{"formula": "gaseous B(CF3)Cl2", "case": "name: dichloro(trifluoromethyl)borane", "xc": "binary-encounter-Bethe (BEB) theory on G0W0 levels//ωB97X-D3(BJ)", "remark": "not checked against measurements", "electron-impact ionisation rate coefficient for Maxwellian electrons at kT = 2 eV [m³/s]": 8.5e-17, "electron-impact ionisation rate coefficient for Maxwellian electrons at kT = 3 eV [m³/s]": 1.1e-15, "electron-impact ionisation rate coefficient for Maxwellian electrons at kT = 5 eV [m³/s]": 9.7e-15, "electron-impact ionisation rate coefficient for Maxwellian electrons at kT = 10 eV [m³/s]": 6.5e-14}
{"formula": "gaseous Ga(vinyl)3", "case": "name: trivinylgallium", "xc": "binary-encounter-Bethe (BEB) theory on G0W0 levels//ωB97X-D3(BJ)", "remark": "not checked against measurements", "electron-impact ionisation rate coefficient for Maxwellian electrons at kT = 2 eV [m³/s]": 5.7e-16, "electron-impact ionisation rate coefficient for Maxwellian electrons at kT = 3 eV [m³/s]": 4.5e-15, "electron-impact ionisation rate coefficient for Maxwellian electrons at kT = 5 eV [m³/s]": 2.8e-14, "electron-impact ionisation rate coefficient for Maxwellian electrons at kT = 10 eV [m³/s]": 1.4e-13}
{"formula": "gaseous Ru(tBu-dad)", "case": "name: (1,4-di-tert-butyl-1,4-diazabutadiene)ruthenium", "xc": "binary-encounter-Bethe (BEB) theory on G0W0 levels//ωB97X-D3(BJ)", "remark": "not checked against measurements; a ground state's spin is unsure", "electron-impact ionisation rate coefficient for Maxwellian electrons at kT = 2 eV [m³/s]": 4.2e-15, "electron-impact ionisation rate coefficient for Maxwellian electrons at kT = 3 eV [m³/s]": 1.9e-14, "electron-impact ionisation rate coefficient for Maxwellian electrons at kT = 5 eV [m³/s]": 8.4e-14, "electron-impact ionisation rate coefficient for Maxwellian electrons at kT = 10 eV [m³/s]": 3.5e-13}
{"formula": "gaseous WOF4(OMe2)", "case": "name: (dimethyl ether)tetrafluorooxotungsten", "xc": "binary-encounter-Bethe (BEB) theory on G0W0 levels//ωB97X-D3(BJ)", "remark": "not checked against measurements", "electron-impact ionisation rate coefficient for Maxwellian electrons at kT = 2 eV [m³/s]": 8.6e-17, "electron-impact ionisation rate coefficient for Maxwellian electrons at kT = 3 eV [m³/s]": 1.2e-15, "electron-impact ionisation rate coefficient for Maxwellian electrons at kT = 5 eV [m³/s]": 1.2e-14, "electron-impact ionisation rate coefficient for Maxwellian electrons at kT = 10 eV [m³/s]": 8.4e-14}
{"formula": "gaseous GaMe2(vinyl)", "case": "name: dimethyl(vinyl)gallium", "xc": "binary-encounter-Bethe (BEB) theory on G0W0 levels//ωB97X-D3(BJ)", "remark": "not checked against measurements", "electron-impact ionisation rate coefficient for Maxwellian electrons at kT = 2 eV [m³/s]": 4e-16, "electron-impact ionisation rate coefficient for Maxwellian electrons at kT = 3 eV [m³/s]": 3.3e-15, "electron-impact ionisation rate coefficient for Maxwellian electrons at kT = 5 eV [m³/s]": 2.1e-14, "electron-impact ionisation rate coefficient for Maxwellian electrons at kT = 10 eV [m³/s]": 1.1e-13}
{"formula": "gaseous CH2FI", "case": "name: fluoroiodomethane", "xc": "binary-encounter-Bethe (BEB) theory on G0W0 levels//ωB97X-D3(BJ)", "remark": "not checked against measurements", "electron-impact ionisation rate coefficient for Maxwellian electrons at kT = 2 eV [m³/s]": 3.4e-16, "electron-impact ionisation rate coefficient for Maxwellian electrons at kT = 3 eV [m³/s]": 2.5e-15, "electron-impact ionisation rate coefficient for Maxwellian electrons at kT = 5 eV [m³/s]": 1.5e-14, "electron-impact ionisation rate coefficient for Maxwellian electrons at kT = 10 eV [m³/s]": 6.8e-14}
{"formula": "gaseous TePh2", "case": "name: diphenyltellurium", "xc": "binary-encounter-Bethe (BEB) theory on Hartree-Fock orbitals with an ωB97M-V threshold", "remark": "not checked against measurements", "electron-impact ionisation rate coefficient for Maxwellian electrons at kT = 2 eV [m³/s]": 1.8e-15, "electron-impact ionisation rate coefficient for Maxwellian electrons at kT = 3 eV [m³/s]": 1e-14, "electron-impact ionisation rate coefficient for Maxwellian electrons at kT = 5 eV [m³/s]": 5.3e-14, "electron-impact ionisation rate coefficient for Maxwellian electrons at kT = 10 eV [m³/s]": 2.3e-13}
{"formula": "gaseous Ge(hmds)", "case": "name: (bis(trimethylsilyl)amido)germanium", "xc": "binary-encounter-Bethe (BEB) theory on G0W0 levels//ωB97X-D3(BJ)", "remark": "not checked against measurements", "electron-impact ionisation rate coefficient for Maxwellian electrons at kT = 2 eV [m³/s]": 1.9e-15, "electron-impact ionisation rate coefficient for Maxwellian electrons at kT = 3 eV [m³/s]": 1e-14, "electron-impact ionisation rate coefficient for Maxwellian electrons at kT = 5 eV [m³/s]": 5.5e-14, "electron-impact ionisation rate coefficient for Maxwellian electrons at kT = 10 eV [m³/s]": 2.5e-13}